First-principles data

LDA predicts that orthorhombic KNbO₃ (+2.4% biaxial strain in the (001) plane, other dimensions held) has a mean electronic relative permittivity of 5.241 and a long-wavelength refractive index (mean over directions) of 2.289. When unstrained KNbO3 (Amm2) is measured, the electronic permittivity is 4.69 and the refractive index is 2.33 (at 633 nm).
r²SCAN+D3(BJ)-ATM predicts that Ag2VPO6 (C2/m) (at 8 GPa) has a mean electronic relative permittivity of 4.982 and a long-wavelength refractive index (mean over directions) of 2.232.
GGA-PBEsol predicts that ordered Mg₀.₂₅Zn₀.₇₅Se₀.₇₅Te₀.₂₅ (Cm, #8) (remark: doubtful) has a mean electronic relative permittivity of 7.069 and a long-wavelength refractive index (mean over directions) of 2.659.
r²SCAN predicts that ordered Mg₀.₅Zn₀.₅S₀.₂₅Se₀.₇₅ (Pmm2, #25) has a mean electronic relative permittivity of 5.057 and a long-wavelength refractive index (mean over directions) of 2.249.
LDA predicts that MgSb₂ (Pna2₁, #33) (remark: doubtful) has a mean electronic relative permittivity of 10.90 and a long-wavelength refractive index (mean over directions) of 3.302.
GGA-PBEsol gives ordered NaIn₀.₅Ga₀.₅Te₂ (I4̄2m, #121) (remark: doubtful) a mean electronic relative permittivity of 6.852 and a long-wavelength refractive index (mean over directions) of 2.618.
r²SCAN gives LaY₂Tl₃S₃TeSe₂ (Cm, #8) a mean electronic relative permittivity of 7.031 and a long-wavelength refractive index (mean over directions) of 2.651.
r²SCAN+D4 gives ordered Sr₂AsCl₀.₅Br₀.₅ (P2/m, #10) (+2% biaxial strain in the (100) plane) a mean electronic relative permittivity of 5.022 and a long-wavelength refractive index (mean over directions) of 2.241.
HLE16 gives Ca₄AsPO (I4mm, #107) a mean electronic relative permittivity of 6.725 and a long-wavelength refractive index (mean over directions) of 2.593.
GGA-PBEsol predicts that ordered Mg₂In₀.₅Ga₀.₅SbN₄ (Pm, #6) (remark: doubtful) has a mean electronic relative permittivity of 5.976 and a long-wavelength refractive index (mean over directions) of 2.445.
GGA-PBEsol gives Ga2Al2P3As (P3m1) (remark: doubtful) a mean electronic relative permittivity of 9.902 and a long-wavelength refractive index (mean over directions) of 3.147.
r²SCAN predicts that Fr₂NaGaCl₅F (I4mm, #107) has a mean electronic relative permittivity of 2.826, a long-wavelength refractive index (mean over directions) of 1.681 and a birefringence (extraordinary less ordinary index) of -0.022.